{"formula": "Zr3S2Se2Te2", "sg": "P-3m1", "case": "+2% biaxial strain in the (0001) plane, other dimensions held", "xc": "BEEF-vdW", "E_strained − E_unstrained [meV atom⁻¹]": 6.388, "mean biaxial stress (tension positive) [GPa]": 1.817}
{"formula": "orthorhombic Sr₂Nb₂O₇", "sg": "Cmc2₁", "case": "-2.4% [001] uniaxial strain, lateral dimensions fixed", "xc": "PBEsol", "E_strained − E_unstrained [meV atom⁻¹]": 5.792, "tension-positive uniaxial stress [GPa]": -5.397}
{"formula": "trigonal NbV₅", "sg": "P3̄m1", "case": "+2% [0001] uniaxial strain, lateral dimensions fixed", "xc": "MACE-MPA-0 (machine-learned potential)", "E_strained − E_unstrained [meV atom⁻¹]": 3.259, "tension-positive uniaxial stress [GPa]": 3.625}
{"formula": "rhombohedral ScRh₄In₃", "sg": "R3̄m", "case": "[11̄00]–[0001] shear strain: +4.5%", "xc": "HSE06", "E_strained − E_unstrained [meV atom⁻¹]": 7.522, "shear stress τ [GPa]": 3.299}
{"formula": "monoclinic Rh₅Ge", "sg": "C2/m", "case": "(001) biaxial strain, ε = +1.5%", "xc": "MACE-MPA-0 (machine-learned potential)", "E_strained − E_unstrained [meV atom⁻¹]": 8.134, "mean biaxial stress (tension positive) [GPa]": 5.890}
{"formula": "rhombohedral TiMo₃", "sg": "R3̄m", "case": "(112̄0) biaxial strain, ε = -1.5%", "xc": "SevenNet-0 (machine-learned potential)", "E_strained − E_unstrained [meV atom⁻¹]": 3.032, "mean biaxial stress (tension positive) [GPa]": -1.908}
{"formula": "Heusler MnNi2Sb", "sg": "Fm-3m", "case": "+2% uniaxial strain along [001], other dimensions held", "xc": "PET-OMat-S (machine-learned potential)", "E_strained − E_unstrained [meV atom⁻¹]": 2.214, "tension-positive uniaxial stress [GPa]": 2.517}
{"formula": "tetragonal LiLuO₂", "sg": "I4₁/amd", "case": "(110) biaxial strain, ε = +1.5%", "xc": "PET-OMat-S (machine-learned potential)", "E_strained − E_unstrained [meV atom⁻¹]": 3.528, "mean biaxial stress (tension positive) [GPa]": 3.156}
{"formula": "tetragonal Sr₂Pt₄AgSb₃", "sg": "P4̄m2", "case": "under uniaxial strain of -1.5% in the [001] direction", "xc": "PBEsol", "E_strained − E_unstrained [meV atom⁻¹]": 0.781, "tension-positive uniaxial stress [GPa]": -0.861}
{"formula": "rhombohedral Hg₅Se₄Te", "sg": "R3m", "case": "under biaxial strain of +3% in the (0001) plane, other dimensions fixed", "xc": "r2SCAN", "E_strained − E_unstrained [meV atom⁻¹]": 17.21, "mean biaxial stress (tension positive) [GPa]": 2.814}
{"formula": "trigonal CdZn₂SeTe₂", "sg": "P3m1", "case": "under uniaxial strain of -0.75% in the [112̄0] direction", "xc": "PBEsol", "E_strained − E_unstrained [meV atom⁻¹]": 0.299, "tension-positive uniaxial stress [GPa]": -0.416}
{"formula": "Sc3Y2Ga2N7", "sg": "R3m", "case": "-2.4% biaxial strain in the (0001) plane", "xc": "PBEsol", "E_strained − E_unstrained [meV atom⁻¹]": 19.71, "mean biaxial stress (tension positive) [GPa]": -11.63}
{"formula": "IrIn2BiO8", "sg": "Cmmm", "case": "+1.6% biaxial strain in the (001) plane, other dimensions held", "xc": "SevenNet-l3i5 (machine-learned potential)", "E_strained − E_unstrained [meV atom⁻¹]": 6.570, "mean biaxial stress (tension positive) [GPa]": 4.757}
{"formula": "monoclinic Y₆N₅F", "sg": "C2/m", "case": "(001) biaxial strain, ε = -2%", "xc": "PET-MAD-S 1.6 (machine-learned potential)", "E_strained − E_unstrained [meV atom⁻¹]": 11.50, "mean biaxial stress (tension positive) [GPa]": -6.508}
{"formula": "D019 MoCo₃", "case": "under uniaxial strain of -1% in the [11̄00] direction", "xc": "SevenNet-0 (machine-learned potential)", "E_strained − E_unstrained [meV atom⁻¹]": 0.778, "tension-positive uniaxial stress [GPa]": -2.180}
{"formula": "tetragonal PtCu₃", "sg": "P4/nmm", "case": "(001) biaxial strain, ε = -1.2%", "xc": "r2SCAN", "remark": "doubtful", "E_strained − E_unstrained [meV atom⁻¹]": 1.469}